[harmonic transition-state theory on optB88-vdW//rev-vdW-DF2] dissociation of adsorbed NiCl2 into adsorbed NiCl and Cl on Ni/Si-terminated NiSi(111) with 7.8 preadsorbed Ni atoms per nm², 1.16 nm² cell (remark: the same calculation in rev-vdW-DF2 missed its lab check on clean surfaces' barriers; it may split as it lands; the barrier may be too high, as the path starts above the reactants' lowest state; the saddle has no imaginary mode on a rigid slab): 200 °C forward rate constant, log10(k/s⁻¹) = 10.3, 300 °C forward rate constant, log10(k/s⁻¹) = 10.7, 400 °C forward rate constant, log10(k/s⁻¹) = 11.0
[HISS] 4H-SiC (P63mc), As on Si's site next to a vacancy of Si, on the hexagonal site of Si and the quasi-cubic site of Si, net spin 1 μB at charge -2 and 0 μB at charge -3, in a metastable form at charge -2 (remark: such values missed their lab check): E_em for electron capture at q = -2 (vertical, if radiative) = 0.10 eV, vertical photoionisation energy for electron release from charge state -3 = 1.04 eV, vertical transition energy for radiative hole capture, initial charge state -3 = 2.64 eV, vertical hole photoionization energy of the defect in charge state -2 = 3.58 eV
[hybrid DFT (HSE06)] Si2CN4 (Aea2), Mo on Si's site: nearest-neighbour Mo–N distance, charge state +2 = 1.81 Å, off-center distance of the Mo dopant, charge state +2 = 0.05 Å, nearest-neighbour Mo–N distance, charge state +1 = 1.87 Å, off-center distance of the Mo dopant, charge state +1 = 0.15 Å, nearest-neighbour Mo–N distance, charge state 0 = 1.91 Å, off-center distance of the Mo dopant, charge state 0 = 0.27 Å
[r2SCAN ΔSCF on r2SCAN+rVV10 geometries] 1 ML H(fcc)/Ru(0001), C atom (in a molecule with no bond to the surface; bonded to 3 H and C; one of 2 alike) of intact adsorbed SiMe3(NEt2), coverage 0.99 per nm² (remark: its lab check passed, but had no case like this; at best metastable, as a reacted form is lower): C 1s binding energy (referenced to the Fermi level, calibrated to one measured line) = 284.14 eV
[HISS] monoclinic HfO2, (V_Hf + W_Hf) complex, net spin 2 μB at charge +2 and 1 μB at charge +1 (remark: the same atoms are lower as another defect; the pair isn't bound at some charges; such values missed their lab check): lattice relaxation energy in charge state +2, starting from the relaxed structure of charge state +1 = 1.61 eV, Huang-Rhys parameter for charge state +2, from the relaxed geometry of charge state +1 = 49, ħΩ (charge +2, +2/+1 configuration coordinate) = 29 meV, lattice relaxation energy in charge state +1, starting from the relaxed structure of charge state +2 = 1.72 eV, Huang-Rhys parameter for charge state +1, from the relaxed geometry of charge state +2 = 50, ħΩ (charge +1, +2/+1 configuration coordinate) = 30 meV
[hybrid DFT (HSE06)] a Si dangling bond (backed by one Ge, one O and one Si) near the interface of HfO2/SiO2 on Si0.75Ge0.25(001) strained to Si, 0.6 Å into the Si0.75Ge0.25 from interface 1, the upper (001) face of Si0.75Ge0.25 against SiO2, total charge -1, reaction: Si-H → bare Si + H in a nearby bond (remark: one path at one site in one model; the bonds that change differ from those named; this method missed its lab check): energy of the transition state relative to the final state = 0.55 eV
[LAK on r2SCAN geometries] gallium zinc oxide (amorphous, 1 Ga per 2 Zn), Zn atom (bonded to 5 O; 3.86 Å from the defect) at an O vacancy holding one H (charge -1; as H on metal; the missing O was bonded to 3 Ga; nearest metals Ga at 1.5 Å, Ga at 1.9 Å, Ga at 2.0 Å, Zn at 2.5 Å and Zn at 3.4 Å) (remark: such values missed their lab check; a learned potential made the glass; it may ionize in a larger cell; metals trap two of the electrons, and in HSE06 such forms are almost never as stable as charge +1): QCC C_Q for Zn-67 = 11.8 MHz
[r2SCAN+rVV10//rev-vdW-DF2] the reaction Ti(CH3)2Cp2* → Ti(CH3)Cp2* + CH3* on Si-terminated C54-TiSi2(111) precovered with 17.6 Ti per nm², 1.82 nm² cell (remark: the same calculation in rev-vdW-DF2 missed its lab check on clean surfaces' barriers; the program warned about an electronic state; it may split as it lands; a lower path, on which other bonds change too, may exist; only an estimate, as no saddle converged): E_a from the adsorbed reactant = 0.45 eV
[DFT (r2SCAN)] Ru-Al compound Ru2Al3 (I4/mmm), Os2Al3-type structure, in shear on (010) along [100], other stresses relaxed (remark: past the first instability in r2SCAN): shortest interatomic distance d(Ru–Al) at the highest stress for pairs that were neighbours before straining = 2.35 Å, length of the longest original Ru–Al bond at the stress maximum = 3.02 Å, min. Al-Al distance at max. stress (neighbors defined at zero strain) = 2.51 Å, maximum Al-Al distance at maximum stress among pairs that are neighbors at zero strain = 3.45 Å, min. Ru-Ru distance at max. stress (neighbors defined at zero strain) = 3.07 Å, maximum Ru-Ru distance at maximum stress among pairs that are neighbors at zero strain = 3.07 Å
[r2SCAN + T-matrix and Boltzmann transport] zinc blende BP, W_B, neutral, 1 unpaired electron, 1e20 defects/cm³ (remark: this method missed its lab check; leaves out scattering by the defect's spin or reorientation; rough, as its electronic state depends on the k-points; the force constants are rough; sensitive to a small gap between the defect's levels): κ_lat at 300 K with the defects modeled as pure mass disorder = 123 W/m·K, lattice thermal conductivity at 300 K with defect scattering from force-constant changes only = 178 W/m·K
[transition-state theory on r2SCAN+rVV10 with PBEsol's prefactor] a single Fe adatom at an A step (with a square microfacet) of Pd(111) (remark: this method missed its lab check on barriers; the adatom is metastable, as it's lower once it enters or rearranges the surface; the slab's magnetism may be an artefact; the prefactor is assumed, and may be tenfold off; only a scale, as the barrier is under 3 kT): rate constant k(100 °C) per path for descent of the step by the exchange mechanism = 2.6e+11 s⁻¹, rate constant k(250 °C) per path for descent of the step by the exchange mechanism = 5.4e+11 s⁻¹, rate constant k(400 °C) per path for descent of the step by the exchange mechanism = 8e+11 s⁻¹
[PBE0-D3(BJ)//ωB97X-D3(BJ)] gas-phase silylation reaction Mo(CH2CHCH2)4 + SiH4 → Mo(CH2CHCH2)3(SiH3) + CH3CHCH2 (remark: not checked against measurements): H(products) − H(reactants) at 298 K = -9.0 kJ mol⁻¹
[r2SCAN with semicore states] amorphous In-Zn oxide (In:Zn = 5:1), Zn atom (bonded to 4 O at 1.90 to 2.07 Å), defect-free, quenched sample 3 (remark: such values missed their lab check; a learned potential made the glass; the sign means little, as η is near 1): QCC C_Q for Zn-67 = 18.2 MHz
[RPBE + harmonic transition-state theory on rescaled rev-vdW-DF2 geometries and vibrations] upward diffusion of subsurface nitrogen at the Al/Ni-terminated (110) facet of NiAl, the most weakly bound atom of an adsorbed layer of 5.7 N atoms/nm² (4 per cell), with the others left on the surface, from its most stable site up to 2.15 Å deep to that on the surface (remark: not checked against measurements): rate constant at 200 °C expressed as log₁₀(k/s⁻¹) = 2.7, rate constant at 300 °C expressed as log₁₀(k/s⁻¹) = 4.5, rate constant at 400 °C expressed as log₁₀(k/s⁻¹) = 5.7
[hybrid DFT (HSE06)] C occupying one O site near the interface between (001)-oriented bixbyite In2O3 and an amorphous Al2O3 overlayer, 0.4 Å into the amorphous Al2O3 from interface 1 (remark: one site in one model; a metastable level; includes a wider rearrangement of the stack; this method missed its lab check): +5/+4 transition level above the VBM of bixbyite In2O3 = 1.11 eV
[RPBE//rev-vdW-DF2] N2O* dissociation into NO* + N* on the Mo(110) surface at an acac coverage of 2.3 nm⁻², 1.75 nm² cell, acac: acetylacetonate (remark: the layer rearranges into a higher form than its reference, and a lower one may exist; an adsorbed state may be short-lived; it may split as it lands; the layer has a lower arrangement that the search missed; the barrier may be too high, as the path starts above the reactants' lowest state): E_a from the adsorbed reactant = 0.67 eV
[harmonic transition-state theory on r2SCAN+rVV10//rev-vdW-DF2] splitting of CH3CH2CCHCCHCH* into CHCHCCHC* + C2H5* on the mixed cobalt/silicon-terminated CoSi2(110) surface (remark: the same calculation in rev-vdW-DF2 missed its lab check on barriers): 200 °C forward rate constant, log10(k/s⁻¹) = -2.7, 300 °C forward rate constant, log10(k/s⁻¹) = 0.0, 400 °C forward rate constant, log10(k/s⁻¹) = 1.9, log10 of the reverse rate constant in s⁻¹ at 300 °C, per site at unit coverages = 4.8
[LC-ωPBE-D3(BJ)/SMD//B3LYP-D4] Si–Ge bond scission in Si(GeH3)2(OH)-GeH3, a molecular model of SiGe, via acidic hydrolysis with H3O⁺ in water, 3 further explicit waters, etchant at 1 mol/L, direct path with no adduct (remark: this method missed its lab check; probably too high, as the hydronium must stay beside the bond): ΔG_RC relative to isolated reactants (T = 25 °C) = 30.5 kJ mol⁻¹, free energy of TS1 with respect to the isolated reactants at 25 °C (Si–O bond forming, Si–Ge bond breaking, hydrogen transfer) = 156.0 kJ mol⁻¹, G(intermediate) − G(separated reactants) at 25 °C (bond broken, new group on the center) = 136.4 kJ mol⁻¹, ΔG‡ of TS2 (3 H transfers) measured from the separated reactants at 25 °C = 138.7 kJ mol⁻¹, free energy of the product complex with respect to the isolated reactants at 25 °C = -31.5 kJ mol⁻¹
[ωB97X-D3(BJ)] the reactant complex of the gas-phase ligand exchange ReF6 + AlI3 → ReF5I + AlFI2, doublet: Al–F separation for the bond created by the reaction = 1.97 Å, Mayer bond order for the aluminum–fluorine bond established in the course of the reaction = 0.36
[DFT (r2SCAN)] indium gallium oxide (amorphous, 2 In per 1 Ga), In atom (bonded to 6 O; 3.41 Å from the defect) at an O vacancy holding two H (charge 0; as two H on metals; the missing O was bonded to 2 In and 1 Ga; nearest metals Ga at 1.9 Å, In at 2.0 Å, In at 2.1 Å, In at 3.4 Å and In at 3.8 Å) (remark: not checked against measurements; a learned potential made the glass; the structure isn't a minimum in HSE06; includes a lasting rearrangement of the glass; with the core hole its sign may differ): initial-state In 1s core-level binding energy shift relative to the In average in the defect-free film = -0.38 eV, initial-state In 1s core-level shift (CLS) from the same atom's binding energy in the pristine structure = -0.18 eV
[rev-vdW-DF2] PtF2 adsorbed on the Pt(111) surface: ΔZPVE on adsorption = 0.02 eV, Bader net charge Q_ads = -0.52 e, adsorption-induced work function shift Δφ for a surface area of 1.29 nm² per adsorbate = 0.02 eV, highest adsorbate normal-mode frequency (harmonic approximation) = 493 cm-1
[r2SCAN+rVV10] 10-cation-layer rutile (P42/mnm) GeO2(101) slab in vacuum, bare (remark: not checked against measurements): in-plane surface stress τ in the direction of the 4.40 Å cell vector (positive in tension) = 0.52 N/m, surface stress perpendicular to the 4.40 Å cell edge (tensile positive) = 1.79 N/m, abs. shear surface stress (along the 4.40 Å cell axis) = 0.03 N/m
[G0W0@ωB97X-D3(BJ)//ωB97X-D3(BJ)] gaseous Pd(acac), name: (acetylacetonato)palladium (remark: not checked against measurements): E_B of occupied level 1 (numbered from the HOMO, degenerate levels grouped) = 8.2 eV, E_B of occupied level 2 (numbered from the HOMO, degenerate levels grouped) = 8.3 eV, E_B of occupied level 3 (numbered from the HOMO, degenerate levels grouped) = 8.7 eV, E_B of occupied level 4 (numbered from the HOMO, degenerate levels grouped) = 9.1 eV, E_B of occupied level 5 (numbered from the HOMO, degenerate levels grouped) = 9.4 eV, E_B of occupied level 6 (numbered from the HOMO, degenerate levels grouped) = 9.5 eV
[r2SCAN+rVV10] monolayer MoSe2 with an adsorbed Pt_5 cluster, lowest form found, unreacted with the surface (remark: this method missed its lab check): binding energy per atom relative to isolated adatoms (positive = bound) = 0.96 eV, detachment energy of one atom to an isolated adatom = 1.17 eV, ΔE per atom relative to bulk metal = 2.18 eV, binding energy per atom relative to free atoms (positive = bound) = 3.93 eV, binding energy relative to separate adsorbed clusters of 3 and 2 atoms (positive if bound) = 2.86 eV